First-principles data

(110) facet of MgF2, ligand transfer F* + Si(CH3)4 → CH3* + SiF(CH3)3, which hands CH3 to a top Mg atom (originally bonded to 5 F), simulation cell with a 1.58 nm² cross-section parallel to the surface by RPBE//r2SCAN+rVV10 (remark: not checked against measurements) => reactant adsorption energy before reaction (negative means binding) 0.13 eV, final-state energy before desorption, relative to the separated reactants 2.02 eV
freestanding (001)-oriented rutile GeO2 (P42/mnm) film 10 cation layers thick, adsorbate-free by r2SCAN+rVV10 (remark: not checked against measurements) => average cation Bader charge in cation layer 1 from the surface (averaged over both surfaces) 2.38 e, average cation Bader charge in cation layer 2 from the surface (averaged over both surfaces) 2.53 e, average cation Bader charge in cation layer 3 from the surface (averaged over both surfaces) 2.58 e, average cation Bader charge in cation layer 4 from the surface (averaged over both surfaces) 2.58 e, average cation Bader charge in cation layer 5 from the surface (averaged over both surfaces) 2.59 e
O atom occupying a grain-boundary interstice in hcp Ru, asymmetric 22° boundary, (10 -9 -1 7)/(5 -11 6 7), number 3 of 136 candidate sites, most stable first, ranked by a machine-learned force field, solute areal density 0.84 nm⁻² by LAK + Landauer transport (remark: the same calculation in r2SCAN missed its lab check on pure metals' clean boundaries; the solute changed the boundary's structure) => change in specific resistance relative to the clean grain boundary -0.020 fΩ m², area-normalized resistance 0.644 fΩ m², 1 − T̄ for electrons incident from the (10 -9 -1 7) grain (T̄ = mean transmission probability) 50.0 %, 1 − T̄ for electrons incident from the (5 -11 6 7) grain (T̄ = mean transmission probability) 51.2 %, Landauer conductance per unit area 0.7862 ×10¹⁵ S/m²
HfO2:Al,Ti (P21/c monoclinic), Al on 12.5% and Ti on 6.25% of cation sites, compensating vacancies on 3.12% of O sites, stress-free, Hf26Al4Ti2O62 SQS supercell, one configuration by DFT-r2SCAN (remark: not checked against measurements; the polar phase is strongly distorted) => ΔE relative to the polar Pca2_1 phase -72.1 meV per formula unit
Pt(PF3)4/Si2H6 thermal ALD process for PtSi on Si-terminated PtSi(011) (b < a < c), doses: 10 Pa for 2 s then 100 Pa for 10 s, with 5 s purges by a mean-field microkinetic model on rev-vdW-DF2 (worse than guessing on published processes) (remark: this model missed its lab check; growth from the precursor alone may be false; its growth probably isn't truly self-limited; saturation is unsure, as dense layers rebuild the surface; no growth of PtSi; that may be false, as this functional puts deposition too far uphill; not yet steady) => net Pt loading per cycle at T = 200 °C 0.095 atoms/nm², net Si loading per cycle at T = 200 °C 0.095 atoms/nm²
a-InGaZnO (In:Ga:Zn = 1:3:2), Ga atom (neighbours O at 1.86, 1.86 and 1.87 Å; H at 1.60 Å; nearest metal Zn at 2.84 Å; 1.6 Å from the defect) at an O vacancy holding two H (charge +1; as one H on metal and a hydroxyl; the missing O was bonded to 2 Ga and 2 Zn; nearest metals Zn at 1.7 Å, Ga at 1.9 Å, Ga at 2.3 Å, Zn at 2.5 Å and Ga at 3.4 Å) by LAK on r2SCAN geometries (remark: not checked against measurements; a learned potential made the glass; it may ionize in a larger cell; the isotropic part lacks core polarization; this form is never the stable one in HSE06) => Fermi contact term of the ⁶⁹Ga nucleus 492 MHz, ⁶⁹Ga principal hyperfine coupling (smallest in magnitude) 474 MHz, principal ⁶⁹Ga hyperfine coupling constant of intermediate magnitude 475 MHz, principal value of A(⁶⁹Ga) with the largest magnitude 526 MHz
CuBi [Pmma, orthorhombic], r2SCAN-optimized geometry with lattice parameters b < a < c by PBEsol + Boltzmann transport with a constant relaxation time (remark: the same calculation in r2SCAN missed its lab check on Hall coefficients for a constant mean free path; without dispersion, so weakly bound layers or chains may lie too far apart; so anisotropic that a polycrystal's value can lie far from the mean) => ordinary Hall coefficient for B ∥ a and ωcτ ≪ 1 at 295 K (RH < 0 for electrons) 2.64 ×10⁻¹⁰ m³/C, normal Hall coefficient at 295 K (low field along b, negative for n-type conduction) -7.68 ×10⁻¹⁰ m³/C, low-field ordinary Hall coefficient RH at 295 K for B ∥ c 1.08 ×10⁻¹⁰ m³/C, ordinary Hall coefficient R0 in the weak-field limit at 295 K, averaged over directions (negative for electron-like carriers) -1.32 ×10⁻¹⁰ m³/C
amorphous In-Ga-Zn oxide (In:Ga:Zn = 1:1:4), Zn atom (bonded to 4 O; 2.08 Å from the defect) at an O vacancy (charge +2; the missing O was bonded to 4 Zn; nearest metals Zn at 2.0 Å, Zn at 2.1 Å, Zn at 2.2 Å, Zn at 2.8 Å and Zn at 3.3 Å) by HSE06 on r2SCAN geometries (remark: such values missed their lab check; a learned potential made the glass) => ⁶⁷Zn quadrupolar coupling constant C_Q 39.5 MHz
[InF3(H2O)4]⁰(aq), pent. bipyramidal, mult. = 1 by ωB97M-V/SMD//B3LYP-D4 with no outer waters => smallest WBI between In and a bonded F atom 0.38, highest Wiberg bond index (WBI) between In and F 0.45, smallest WBI between In and a coordinated water molecule 0.21, largest In–water Wiberg bond order 0.23
dissociation of adsorbed Ir(CH2CHCH2)3 into adsorbed Ir(CH2CHCH2)2(CH2CHCH) and H on the Al/Ir-terminated IrAl(110) surface by harmonic transition-state theory on RPBE//rev-vdW-DF2 (remark: the barrier may be too low, as DFT didn't follow the whole path; the reactant is unbound in this method, so this means little) => 200 °C forward rate constant, log10(k/s⁻¹) 10.3, 300 °C forward rate constant, log10(k/s⁻¹) 10.8, 400 °C forward rate constant, log10(k/s⁻¹) 11.1
pristine TiN(100), RuO4 adsorbed on a full inhibitor layer of pyridine (bound by pyridine → C5H4N* + ½ H2; 4.5 per nm²), cell footprint 1.78 nm² by r2SCAN+rVV10 (remark: not checked against measurements; its electronic state is in doubt; the adsorbed precursor is ionized, so this holds only at about one per cell) => E_ads of the molecule (negative = bound) -1.81 eV
the aqueous cleavage of the Si-Cl bond of SiH(SiH3)2-Cl (a cluster model of silicon after a halogen's etch) by acid hydrolysis with H3O⁺, 3 further explicit waters, etchant at 1 mol/L, direct path with no adduct by DLPNO-CCSD(T)/CBS//B3LYP-D4 plus ωB97M-V/SMD solvation (remark: this method missed its lab check; probably too high, as the hydronium must stay beside the bond) => Gibbs free energy of the reactant complex relative to the separated reactants at 25 °C 39.9 kJ/mol, ΔG‡ relative to separated reactants (Si-O forming, Si-Cl breaking, 25 °C) 113.1 kJ/mol, relative Gibbs energy of the post-reaction complex (25 °C, separated reactants as zero) 70.8 kJ/mol
oxygen vacancy near the a-HfO2/a-InGaZn4O7 interface, depth in a-InGaZn4O7 = 0.9 Å, relative to interface 2 by HISS (remark: one site in one model; a nearby site is lower; a lower state of another sort isn't counted; a lower structure may be missing; the same calculation in HSE06 missed its lab check) => thermodynamic transition level ε(+2/+1) relative to the valence band maximum of amorphous InGaZn4O7 2.06 eV
reaction of H2O with SiF2(OH)(OSiH3) in water to give SiH3(OH) and SiF2(OH)2, undissociated solutes at 1 mol L⁻¹ in pure water, no explicit solvent molecules by ωB97M-V/C-PCM//B3LYP-D4 (remark: checked against only a few measurements) => Gibbs free energy of reaction at 25 °C 1.9 kJ/mol
reaction Al(iPr-amd)Cl2* → Al(iPr-amd)Cl* + Cl* on Al/Ni-terminated NiAl(110), iPr-amd: N,N'-diisopropylacetamidinate by harmonic transition-state theory on r2SCAN+rVV10//rev-vdW-DF2 (remark: the same calculation in rev-vdW-DF2 missed its lab check on barriers) => 200 °C forward rate constant, log10(k/s⁻¹) 12.3, 300 °C forward rate constant, log10(k/s⁻¹) 12.4, 400 °C forward rate constant, log10(k/s⁻¹) 12.5, log10 of the backward rate constant in site⁻¹ s⁻¹ at 300 °C and unit coverages 9.1, log10 of the reactive sticking coefficient at 300 °C 0.0
the gas-phase dissociation RuFCl3 → RuFCl2 + Cl by ωB97M-V//ωB97X-D3(BJ) (remark: not checked against measurements; a ground state's spin is unsure) => bond strength (BDE, 0 K) 2.27 eV
hexagonal gallium nitride, Mn_Ga center, charge 0, spin 2, about C3v symmetry, nucleus: N with 1 Mn at 1.91 Å and 3 Ga at 1.97 to 1.98 Å, 1.91 Å from the atom with the most spin by DFT-HSE06 => site-projected net spin of p character (PAW sphere) -0.088 electrons
O-doped InP (F-43m, 6.25% of P sites substituted, 1.2×10²¹ cm⁻³), regular array of uncharged dopant atoms, r2SCAN+rVV10-optimized cell of the undoped host, spin-orbit effects omitted by LAK on r2SCAN geometries (remark: not checked against measurements; its carriers are neither clearly free nor bound) => VBM energy of the doped crystal relative to the pristine VBM, after alignment at the host cores -0.114 eV, Bloch spectral weight of the VB edge 88 %, percentage contribution of oxygen to the valence band maximum (VBM) 1.7 %
mono-H-terminated Si(100)-(2×1) (one H bonded to each dimer atom), etch step (*Si)2(*SiH)SiCl + Cl(g) → Si-Cl-Si, with the radical bridging the two atoms whose bond has parted (Cl• breaking the Si-Si dimer bond), simulation cell with a 1.18 nm² cross-section parallel to the surface by r2SCAN+rVV10 (remark: its electronic state is in doubt; without the halogen atom's spin-orbit coupling) => reaction ZPE change, ΔZPE_rxn (product minus separated reactants) 0.03 eV
bimolecular gas-phase exchange Rh(CH2CHCH2)3 + AlH(CH3)2 → RhH(CH2CHCH2)2 + Al(CH2CHCH2)(CH3)2 by ωB97M-V//ωB97X-D3(BJ) (remark: not checked against measurements) => TS enthalpy at 298 K relative to separated reactants (singlet pathway, step 2 of 2) -41.0 kJ/mol
amorphous Al2O3 with 7.2 OH per nm², H2O adsorbed on a full inhibitor layer of acetic acid (bound by AcOH + OH* → C2H3O2* + H2O; 5.4 per nm²), 1.11 nm² cell by rev-vdW-DF2//r2SCAN+rVV10 (remark: r2SCAN+rVV10 missed its lab check on layers' densities and losses; one patch of a glass that a learned potential made; the slab has a lower form) => E_ads of the molecule (negative = bound) -0.90 eV
gaseous Ga(acac), acac: acetylacetonato by ωB97M-V//PBE0-D3(BJ) => spin multiplicity 2S+1 of the electronic ground state 1
Hf0.5Zr0.5O2:(La,Ta) in the polar Pca2₁ phase, on 3.12% and 3.12% of cation sites respectively, stress-free, one Hf15Zr15LaTaO64 SQS, most favourable unconstrained ferroelectric reversal path identified in a cell of 32 f.u. by DFT-PBEsol (remark: not checked against measurements) => barrier height for polarization switching 47.1 meV per formula unit
solid Zn(tmeda)Cl2, crystal of discrete molecules packed in P21/c, 4 f.u. in the primitive cell by rev-vdW-DF2 => ρ 1.554 g cm⁻³, unique-axis length 13.137 Å, lowest optical phonon frequency ω_opt(Γ) 23 1/cm